Simulation summary

| crystal | system | theory | result |
|---|---|---|---|
| isolated neutral Cu–As atom pair | lowest electronic state found, positive when As carries the partial positive charge | scalar-relativistic r²SCAN | μ(R = 0.25 Å) 0.24 D; μ(R = 0.3 Å) 0.22 D; μ(R = 0.35 Å) 0.67 D; μ(R = 0.4 Å) 0.87 D; μ(R = 0.45 Å) 1.74 D; μ(R = 0.5 Å) 4.40 D |
| gaseous SiH2(NH2)2 | name: diaminosilane | ωB97M-V without VV10//ωB97X-D3(BJ) | permanent dipole moment (PDM) 0.74 D |
| gaseous MoEt6 | - | PBE0-D3(BJ) | dipole moment of the molecule, μ 1.22 D; E_HOMO -6.29 eV; calculated HOMO-LUMO energy gap 4.55 eV; E_ZPVE 1029.1 kJ/mol; absolute entropy at 298 K (standard state) 595 J/(mol K); harmonic frequency of the strongest IR band 3030 1/cm |
| isolated neutral B–Nb atom pair | lowest electronic state found, positive when Nb carries the partial positive charge | scalar-relativistic r²SCAN | μ(R = 1.5 Å) 4.91 D; μ(R = 1.6 Å) 5.06 D |